PET-MAD, harmonic, on a structure that the potential relaxed and DFT didn't gives TiAl$_2$MgO$_6$ (space group P6$_3$mc, hexagonal) a minimum optical mode frequency at Γ from a machine-learning force field (MLFF, imaginary modes negative) of 135 1/cm, a highest Γ-point phonon frequency without LO-TO splitting (machine-learning potential) of 856 1/cm, a lowest cell-doubling zone-boundary phonon frequency (MLIP, imaginary modes shown as negative) of 83 1/cm, a frequency of the most unstable phonon mode with a machine-learned interatomic potential (negative, or 0 if all modes are stable) of 0 1/cm, a highest phonon frequency from a machine-learned interatomic potential of 908 1/cm and an average vibrational frequency calculated with a machine-learned force field of 439 1/cm. a learned potential, harmonic, on a structure that the potential relaxed and DFT didn't gives CsClO$_4$ (cesium perchlorate) (space group I4$_1$/amd, tetragonal) a minimum optical mode frequency at Γ from a machine-learning force field (MLFF, imaginary modes negative) of 14 1/cm, a highest Γ-point phonon frequency without LO-TO splitting (machine-learning potential) of 1152 1/cm, a lowest cell-doubling zone-boundary phonon frequency (MLIP, imaginary modes shown as negative) of -8 1/cm and a highest phonon frequency from a machine-learned interatomic potential of 1193 1/cm. a learned potential, harmonic, on a structure that the potential relaxed and DFT didn't gives Zr$_2$CsF$_9$ (space group I4/mcm, tetragonal) a minimum optical mode frequency at Γ from a machine-learning force field (MLFF, imaginary modes negative) of -70 1/cm, a highest Γ-point phonon frequency without LO-TO splitting (machine-learning potential) of 652 1/cm, a lowest cell-doubling zone-boundary phonon frequency (MLIP, imaginary modes shown as negative) of -70 1/cm, a frequency of the most unstable phonon mode with a machine-learned interatomic potential (negative, or 0 if all modes are stable) of -70 1/cm and a highest phonon frequency from a machine-learned interatomic potential of 680 1/cm. PET-OMat, harmonic, on a structure that the potential relaxed and DFT didn't predicts that ZnCr$_3$B (space group P$\bar{4}$m2, tetragonal) has a minimum optical mode frequency at Γ from a machine-learning force field (MLFF, imaginary modes negative) of -5 1/cm, a highest Γ-point phonon frequency without LO-TO splitting (machine-learning potential) of 875 1/cm, a lowest cell-doubling zone-boundary phonon frequency (MLIP, imaginary modes shown as negative) of -4 1/cm and a highest phonon frequency from a machine-learned interatomic potential of 881 1/cm. a learned potential, harmonic, on a structure that the potential relaxed and DFT didn't predicts that La$_2$NiMnO$_6$ (lanthanum nickel manganite) (space group R32, rhombohedral) has a minimum optical mode frequency at Γ from a machine-learning force field (MLFF, imaginary modes negative) of 30 1/cm, a highest Γ-point phonon frequency without LO-TO splitting (machine-learning potential) of 690 1/cm, a lowest cell-doubling zone-boundary phonon frequency (MLIP, imaginary modes shown as negative) of 47 1/cm, a frequency of the most unstable phonon mode with a machine-learned interatomic potential (negative, or 0 if all modes are stable) of 0 1/cm, a highest phonon frequency from a machine-learned interatomic potential of 693 1/cm and an average vibrational frequency calculated with a machine-learned force field of 326 1/cm. PET-OMat, harmonic, on a structure that the potential relaxed and DFT didn't predicts that PdFeBi$_2$O$_6$ (space group P$\bar{1}$, triclinic) has a minimum optical mode frequency at Γ from a machine-learning force field (MLFF, imaginary modes negative) of 28 1/cm, a highest Γ-point phonon frequency without LO-TO splitting (machine-learning potential) of 645 1/cm, a lowest cell-doubling zone-boundary phonon frequency (MLIP, imaginary modes shown as negative) of -50 1/cm, a frequency of the most unstable phonon mode with a machine-learned interatomic potential (negative, or 0 if all modes are stable) of -50 1/cm and a highest phonon frequency from a machine-learned interatomic potential of 645 1/cm. PET-MAD, harmonic, on a structure that the potential relaxed and DFT didn't gives YMo2N3 (space group P-3) a minimum optical mode frequency at Γ from a machine-learning force field (MLFF, imaginary modes negative) of 42 1/cm, a highest Γ-point phonon frequency without LO-TO splitting (machine-learning potential) of 781 1/cm, a lowest cell-doubling zone-boundary phonon frequency (MLIP, imaginary modes shown as negative) of 7 1/cm, a frequency of the most unstable phonon mode with a machine-learned interatomic potential (negative, or 0 if all modes are stable) of 0 1/cm, a highest phonon frequency from a machine-learned interatomic potential of 781 1/cm and an average vibrational frequency calculated with a machine-learned force field of 378 1/cm. PET-MAD, harmonic, on a structure that the potential relaxed and DFT didn't predicts that ZnHfP (space group P3m1, trigonal) has a minimum optical mode frequency at Γ from a machine-learning force field (MLFF, imaginary modes negative) of 10 1/cm, a highest Γ-point phonon frequency without LO-TO splitting (machine-learning potential) of 386 1/cm, a lowest cell-doubling zone-boundary phonon frequency (MLIP, imaginary modes shown as negative) of 5 1/cm, a frequency of the most unstable phonon mode with a machine-learned interatomic potential (negative, or 0 if all modes are stable) of 0 1/cm, a highest phonon frequency from a machine-learned interatomic potential of 400 1/cm and an average vibrational frequency calculated with a machine-learned force field of 194 1/cm. PET-MAD, harmonic, on a structure that the potential relaxed and DFT didn't gives Zn$_2$GeO$_3$ (space group P2$_1$2$_1$2$_1$, orthorhombic) a minimum optical mode frequency at Γ from a machine-learning force field (MLFF, imaginary modes negative) of 56 1/cm, a highest Γ-point phonon frequency without LO-TO splitting (machine-learning potential) of 707 1/cm, a lowest cell-doubling zone-boundary phonon frequency (MLIP, imaginary modes shown as negative) of 34 1/cm, a frequency of the most unstable phonon mode with a machine-learned interatomic potential (negative, or 0 if all modes are stable) of 0 1/cm, a highest phonon frequency from a machine-learned interatomic potential of 720 1/cm and an average vibrational frequency calculated with a machine-learned force field of 317 1/cm. PET-OMat, harmonic, on a structure that the potential relaxed and DFT didn't predicts that In$_2$GdO$_4$ (space group Cm, monoclinic) has a minimum optical mode frequency at Γ from a machine-learning force field (MLFF, imaginary modes negative) of 27 1/cm, a highest Γ-point phonon frequency without LO-TO splitting (machine-learning potential) of 597 1/cm, a lowest cell-doubling zone-boundary phonon frequency (MLIP, imaginary modes shown as negative) of 13 1/cm, a frequency of the most unstable phonon mode with a machine-learned interatomic potential (negative, or 0 if all modes are stable) of 0 1/cm, a highest phonon frequency from a machine-learned interatomic potential of 597 1/cm and an average vibrational frequency calculated with a machine-learned force field of 272 1/cm. PET-OMat, harmonic, on a structure that the potential relaxed and DFT didn't gives V$_2$ScGe (space group Cmcm, orthorhombic) a minimum optical mode frequency at Γ from a machine-learning force field (MLFF, imaginary modes negative) of 74 1/cm, a highest Γ-point phonon frequency without LO-TO splitting (machine-learning potential) of 290 1/cm, a lowest cell-doubling zone-boundary phonon frequency (MLIP, imaginary modes shown as negative) of 43 1/cm, a frequency of the most unstable phonon mode with a machine-learned interatomic potential (negative, or 0 if all modes are stable) of 0 1/cm, a highest phonon frequency from a machine-learned interatomic potential of 295 1/cm and an average vibrational frequency calculated with a machine-learned force field of 193 1/cm. PET-MAD, harmonic, on a structure that the potential relaxed and DFT didn't gives NiHfAs$_2$ (space group Pbam, orthorhombic) a minimum optical mode frequency at Γ from a machine-learning force field (MLFF, imaginary modes negative) of 39 1/cm, a highest Γ-point phonon frequency without LO-TO splitting (machine-learning potential) of 245 1/cm, a lowest cell-doubling zone-boundary phonon frequency (MLIP, imaginary modes shown as negative) of 21 1/cm, a frequency of the most unstable phonon mode with a machine-learned interatomic potential (negative, or 0 if all modes are stable) of 0 1/cm, a highest phonon frequency from a machine-learned interatomic potential of 245 1/cm and an average vibrational frequency calculated with a machine-learned force field of 161 1/cm. PET-MAD, harmonic, on a structure that the potential relaxed and DFT didn't gives GaAgAu$_2$ (space group Pmc2$_1$, orthorhombic) a minimum optical mode frequency at Γ from a machine-learning force field (MLFF, imaginary modes negative) of 8 1/cm, a highest Γ-point phonon frequency without LO-TO splitting (machine-learning potential) of 194 1/cm, a lowest cell-doubling zone-boundary phonon frequency (MLIP, imaginary modes shown as negative) of 4 1/cm, a frequency of the most unstable phonon mode with a machine-learned interatomic potential (negative, or 0 if all modes are stable) of 0 1/cm, a highest phonon frequency from a machine-learned interatomic potential of 195 1/cm and an average vibrational frequency calculated with a machine-learned force field of 102 1/cm. PET-MAD, harmonic, on a structure that the potential relaxed and DFT didn't predicts that Ir3Pt2P2 (space group Cmcm) has a minimum optical mode frequency at Γ from a machine-learning force field (MLFF, imaginary modes negative) of 34 1/cm, a highest Γ-point phonon frequency without LO-TO splitting (machine-learning potential) of 454 1/cm, a lowest cell-doubling zone-boundary phonon frequency (MLIP, imaginary modes shown as negative) of 19 1/cm, a frequency of the most unstable phonon mode with a machine-learned interatomic potential (negative, or 0 if all modes are stable) of 0 1/cm, a highest phonon frequency from a machine-learned interatomic potential of 454 1/cm and an average vibrational frequency calculated with a machine-learned force field of 187 1/cm. PET-MAD, harmonic, on a structure that the potential relaxed and DFT didn't predicts that Cu$_3$Si (tricopper silicide) (space group I4/mmm, tetragonal) has a minimum optical mode frequency at Γ from a machine-learning force field (MLFF, imaginary modes negative) of 148 1/cm, a highest Γ-point phonon frequency without LO-TO splitting (machine-learning potential) of 276 1/cm, a lowest cell-doubling zone-boundary phonon frequency (MLIP, imaginary modes shown as negative) of 100 1/cm, a frequency of the most unstable phonon mode with a machine-learned interatomic potential (negative, or 0 if all modes are stable) of 0 1/cm, a highest phonon frequency from a machine-learned interatomic potential of 303 1/cm and an average vibrational frequency calculated with a machine-learned force field of 192 1/cm. PET-MAD, harmonic, on a structure that the potential relaxed and DFT didn't predicts that Sn$_2$PdNb$_2$ (space group Pbcm, orthorhombic) has a minimum optical mode frequency at Γ from a machine-learning force field (MLFF, imaginary modes negative) of 19 1/cm, a highest Γ-point phonon frequency without LO-TO splitting (machine-learning potential) of 262 1/cm, a lowest cell-doubling zone-boundary phonon frequency (MLIP, imaginary modes shown as negative) of 8 1/cm, a frequency of the most unstable phonon mode with a machine-learned interatomic potential (negative, or 0 if all modes are stable) of 0 1/cm, a highest phonon frequency from a machine-learned interatomic potential of 262 1/cm and an average vibrational frequency calculated with a machine-learned force field of 140 1/cm. PET-MAD, harmonic, on a structure that the potential relaxed and DFT didn't predicts that Ga$_3$O$_4$ (space group C2/m, monoclinic) has a minimum optical mode frequency at Γ from a machine-learning force field (MLFF, imaginary modes negative) of 100 1/cm, a highest Γ-point phonon frequency without LO-TO splitting (machine-learning potential) of 759 1/cm, a lowest cell-doubling zone-boundary phonon frequency (MLIP, imaginary modes shown as negative) of 56 1/cm, a frequency of the most unstable phonon mode with a machine-learned interatomic potential (negative, or 0 if all modes are stable) of 0 1/cm, a highest phonon frequency from a machine-learned interatomic potential of 782 1/cm and an average vibrational frequency calculated with a machine-learned force field of 375 1/cm. PET-OMat, harmonic, on a structure that the potential relaxed and DFT didn't gives IrGdO$_3$ (space group Cmcm, orthorhombic) a minimum optical mode frequency at Γ from a machine-learning force field (MLFF, imaginary modes negative) of 79 1/cm, a highest Γ-point phonon frequency without LO-TO splitting (machine-learning potential) of 618 1/cm, a lowest cell-doubling zone-boundary phonon frequency (MLIP, imaginary modes shown as negative) of 45 1/cm, a frequency of the most unstable phonon mode with a machine-learned interatomic potential (negative, or 0 if all modes are stable) of 0 1/cm, a highest phonon frequency from a machine-learned interatomic potential of 625 1/cm and an average vibrational frequency calculated with a machine-learned force field of 327 1/cm. PET-MAD, harmonic, on a structure that the potential relaxed and DFT didn't gives Ta$_3$SiBi$_2$ (space group Cm, monoclinic) a minimum optical mode frequency at Γ from a machine-learning force field (MLFF, imaginary modes negative) of 5 1/cm, a highest Γ-point phonon frequency without LO-TO splitting (machine-learning potential) of 525 1/cm, a lowest cell-doubling zone-boundary phonon frequency (MLIP, imaginary modes shown as negative) of 2 1/cm and a highest phonon frequency from a machine-learned interatomic potential of 525 1/cm. PET-MAD, harmonic, on a structure that the potential relaxed and DFT didn't gives TiCF7 (space group P2) a minimum optical mode frequency at Γ from a machine-learning force field (MLFF, imaginary modes negative) of -28 1/cm, a highest Γ-point phonon frequency without LO-TO splitting (machine-learning potential) of 1286 1/cm, a lowest cell-doubling zone-boundary phonon frequency (MLIP, imaginary modes shown as negative) of -28 1/cm, a frequency of the most unstable phonon mode with a machine-learned interatomic potential (negative, or 0 if all modes are stable) of -28 1/cm and a highest phonon frequency from a machine-learned interatomic potential of 1293 1/cm. PET-MAD, harmonic, on a structure that the potential relaxed and DFT didn't predicts that SnHfSrS$_5$ (space group Pbam, orthorhombic) has a minimum optical mode frequency at Γ from a machine-learning force field (MLFF, imaginary modes negative) of 48 1/cm, a highest Γ-point phonon frequency without LO-TO splitting (machine-learning potential) of 396 1/cm, a lowest cell-doubling zone-boundary phonon frequency (MLIP, imaginary modes shown as negative) of 22 1/cm, a frequency of the most unstable phonon mode with a machine-learned interatomic potential (negative, or 0 if all modes are stable) of 0 1/cm, a highest phonon frequency from a machine-learned interatomic potential of 397 1/cm and an average vibrational frequency calculated with a machine-learned force field of 190 1/cm. PET-MAD, harmonic, on a structure that the potential relaxed and DFT didn't predicts that BiBaSbSe$_2$ (space group P2$_1$/m, monoclinic) has a minimum optical mode frequency at Γ from a machine-learning force field (MLFF, imaginary modes negative) of 8 1/cm, a highest Γ-point phonon frequency without LO-TO splitting (machine-learning potential) of 177 1/cm, a lowest cell-doubling zone-boundary phonon frequency (MLIP, imaginary modes shown as negative) of 4 1/cm, a frequency of the most unstable phonon mode with a machine-learned interatomic potential (negative, or 0 if all modes are stable) of 0 1/cm, a highest phonon frequency from a machine-learned interatomic potential of 181 1/cm and an average vibrational frequency calculated with a machine-learned force field of 96 1/cm. PET-MAD, harmonic, on a structure that the potential relaxed and DFT didn't predicts that Si$_2$Bi$_2$Se (space group P2/m, monoclinic) has a minimum optical mode frequency at Γ from a machine-learning force field (MLFF, imaginary modes negative) of 4 1/cm, a highest Γ-point phonon frequency without LO-TO splitting (machine-learning potential) of 517 1/cm, a lowest cell-doubling zone-boundary phonon frequency (MLIP, imaginary modes shown as negative) of 2 1/cm, a frequency of the most unstable phonon mode with a machine-learned interatomic potential (negative, or 0 if all modes are stable) of 0 1/cm, a highest phonon frequency from a machine-learned interatomic potential of 517 1/cm and an average vibrational frequency calculated with a machine-learned force field of 182 1/cm. PET-MAD, harmonic, on a structure that the potential relaxed and DFT didn't predicts that LaSc2N3 (space group Immm) has a minimum optical mode frequency at Γ from a machine-learning force field (MLFF, imaginary modes negative) of -188 1/cm, a highest Γ-point phonon frequency without LO-TO splitting (machine-learning potential) of 598 1/cm, a lowest cell-doubling zone-boundary phonon frequency (MLIP, imaginary modes shown as negative) of -180 1/cm, a frequency of the most unstable phonon mode with a machine-learned interatomic potential (negative, or 0 if all modes are stable) of -188 1/cm and a highest phonon frequency from a machine-learned interatomic potential of 676 1/cm. PET-MAD, harmonic, on a structure that the potential relaxed and DFT didn't gives Ta$_2$In$_2$O$_5$ (space group Amm2, orthorhombic) a minimum optical mode frequency at Γ from a machine-learning force field (MLFF, imaginary modes negative) of -10 1/cm, a highest Γ-point phonon frequency without LO-TO splitting (machine-learning potential) of 965 1/cm, a lowest cell-doubling zone-boundary phonon frequency (MLIP, imaginary modes shown as negative) of -45 1/cm, a frequency of the most unstable phonon mode with a machine-learned interatomic potential (negative, or 0 if all modes are stable) of -45 1/cm and a highest phonon frequency from a machine-learned interatomic potential of 975 1/cm. PET-MAD, harmonic, on a structure that the potential relaxed and DFT didn't predicts that Ir$_2$Au$_2$Te$_5$ (space group Pm, monoclinic) has a minimum optical mode frequency at Γ from a machine-learning force field (MLFF, imaginary modes negative) of 6 1/cm, a highest Γ-point phonon frequency without LO-TO splitting (machine-learning potential) of 198 1/cm, a lowest cell-doubling zone-boundary phonon frequency (MLIP, imaginary modes shown as negative) of 3 1/cm, a frequency of the most unstable phonon mode with a machine-learned interatomic potential (negative, or 0 if all modes are stable) of 0 1/cm, a highest phonon frequency from a machine-learned interatomic potential of 198 1/cm and an average vibrational frequency calculated with a machine-learned force field of 117 1/cm. PET-MAD, harmonic, on a structure that the potential relaxed and DFT didn't gives WIn$_2$N$_2$ (space group P6$_3$/mmc, hexagonal) a minimum optical mode frequency at Γ from a machine-learning force field (MLFF, imaginary modes negative) of 21 1/cm, a highest Γ-point phonon frequency without LO-TO splitting (machine-learning potential) of 752 1/cm, a lowest cell-doubling zone-boundary phonon frequency (MLIP, imaginary modes shown as negative) of 14 1/cm, a frequency of the most unstable phonon mode with a machine-learned interatomic potential (negative, or 0 if all modes are stable) of 0 1/cm, a highest phonon frequency from a machine-learned interatomic potential of 752 1/cm and an average vibrational frequency calculated with a machine-learned force field of 294 1/cm. PET-MAD, harmonic, on a structure that the potential relaxed and DFT didn't predicts that CuSi$_3$ (space group Pmma, orthorhombic) has a minimum optical mode frequency at Γ from a machine-learning force field (MLFF, imaginary modes negative) of 15 1/cm, a highest Γ-point phonon frequency without LO-TO splitting (machine-learning potential) of 513 1/cm, a lowest cell-doubling zone-boundary phonon frequency (MLIP, imaginary modes shown as negative) of -51 1/cm, a frequency of the most unstable phonon mode with a machine-learned interatomic potential (negative, or 0 if all modes are stable) of -51 1/cm and a highest phonon frequency from a machine-learned interatomic potential of 513 1/cm. PET-MAD, harmonic, on a structure that the potential relaxed and DFT didn't predicts that PtNiS$_2$ (space group Pmna, orthorhombic) has a minimum optical mode frequency at Γ from a machine-learning force field (MLFF, imaginary modes negative) of 51 1/cm, a highest Γ-point phonon frequency without LO-TO splitting (machine-learning potential) of 458 1/cm, a lowest cell-doubling zone-boundary phonon frequency (MLIP, imaginary modes shown as negative) of 34 1/cm, a frequency of the most unstable phonon mode with a machine-learned interatomic potential (negative, or 0 if all modes are stable) of 0 1/cm, a highest phonon frequency from a machine-learned interatomic potential of 458 1/cm and an average vibrational frequency calculated with a machine-learned force field of 250 1/cm. PET-OMat, harmonic, on a structure that the potential relaxed and DFT didn't predicts that V$_2$BaSb$_2$ (space group Pmm2, orthorhombic) has a minimum optical mode frequency at Γ from a machine-learning force field (MLFF, imaginary modes negative) of 2 1/cm, a highest Γ-point phonon frequency without LO-TO splitting (machine-learning potential) of 282 1/cm, a lowest cell-doubling zone-boundary phonon frequency (MLIP, imaginary modes shown as negative) of -29 1/cm, a frequency of the most unstable phonon mode with a machine-learned interatomic potential (negative, or 0 if all modes are stable) of -29 1/cm and a highest phonon frequency from a machine-learned interatomic potential of 293 1/cm. PET-MAD, harmonic, on a structure that the potential relaxed and DFT didn't predicts that Pd$_3$B$_2$ (space group Pmn2$_1$, orthorhombic) has a minimum optical mode frequency at Γ from a machine-learning force field (MLFF, imaginary modes negative) of 11 1/cm, a highest Γ-point phonon frequency without LO-TO splitting (machine-learning potential) of 1434 1/cm, a lowest cell-doubling zone-boundary phonon frequency (MLIP, imaginary modes shown as negative) of 5 1/cm, a frequency of the most unstable phonon mode with a machine-learned interatomic potential (negative, or 0 if all modes are stable) of 0 1/cm, a highest phonon frequency from a machine-learned interatomic potential of 1434 1/cm and an average vibrational frequency calculated with a machine-learned force field of 291 1/cm. PET-MAD, harmonic, on a structure that the potential relaxed and DFT didn't predicts that NbCO$_4$ (space group P4$_2$/mnm, tetragonal) has a minimum optical mode frequency at Γ from a machine-learning force field (MLFF, imaginary modes negative) of 20 1/cm, a highest Γ-point phonon frequency without LO-TO splitting (machine-learning potential) of 1731 1/cm, a lowest cell-doubling zone-boundary phonon frequency (MLIP, imaginary modes shown as negative) of 5 1/cm and a highest phonon frequency from a machine-learned interatomic potential of 1731 1/cm.